{"compound": "TiN(111)/orthorhombic Hf0.5Zr0.5O2/TiN(111) stack", "system": "model's 24 Ti atoms bonded to three N and two O in the electrode in a stack", "method": "PBEsol on r2SCAN geometries", "remark": "atoms' shifts narrowly missed their lab check; one small model of the interface; the stack's own moments are left out", "initial-state ⟨ΔE_B⟩ of Ti 2p referenced to the mean line inside the electrode [eV]": -0.24, "lower end of the range of initial-state Ti 2p XPS shifts relative to the mean line within the electrode [eV]": -0.39, "maximum initial-state Ti 2p core-level shift relative to the mean line inside the electrode [eV]": -0.02}
{"compound": "TiN(001)/a-ZrO2/TiN(001) (+5.2 O/nm²)", "system": "model's 39 Ti atoms bonded to six N in the electrode in a stack", "method": "PBEsol on r2SCAN geometries", "remark": "atoms' shifts narrowly missed their lab check; one small model of the interface", "initial-state ⟨ΔE_B⟩ of Ti 2p referenced to the mean line inside the electrode [eV]": 0.08, "lower end of the range of initial-state Ti 2p XPS shifts relative to the mean line within the electrode [eV]": -0.05, "maximum initial-state Ti 2p core-level shift relative to the mean line inside the electrode [eV]": 0.21}
{"compound": "TiN(001)/a-HfO2/TiN(001) (+5.2 O/nm²)", "system": "model's 2 Ti atoms bonded to five N and two O in the electrode in a stack", "method": "PBEsol on r2SCAN geometries", "remark": "atoms' shifts narrowly missed their lab check; one small model of the interface; the stack has a lower, rebuilt form", "initial-state ⟨ΔE_B⟩ of Ti 2p referenced to the mean line inside the electrode [eV]": 0.84, "lower end of the range of initial-state Ti 2p XPS shifts relative to the mean line within the electrode [eV]": 0.73, "maximum initial-state Ti 2p core-level shift relative to the mean line inside the electrode [eV]": 0.94}
{"compound": "HfO2/SiO2 (both amorphous) between (001)-oriented TiN electrodes with O added at an areal density of 1.7 nm⁻²", "system": "model's 39 Ti atoms bonded to six N in the electrode in a stack", "method": "PBEsol on r2SCAN geometries", "remark": "atoms' shifts narrowly missed their lab check; one small model of the interface", "initial-state ⟨ΔE_B⟩ of Ti 2p referenced to the mean line inside the electrode [eV]": -0.04, "lower end of the range of initial-state Ti 2p XPS shifts relative to the mean line within the electrode [eV]": -0.22, "maximum initial-state Ti 2p core-level shift relative to the mean line inside the electrode [eV]": 0.12}